First-principles data

Compound	Symmetry	System	Functional	Work function [eV]
PuSb	Fm-3m	(001) surface, 12.3 Å film	DFT (PBEsol)	4.21
Y4CTe2(001) surface	C2/m, #12	7.3 Å thin film	r2SCAN meta-GGA	2.73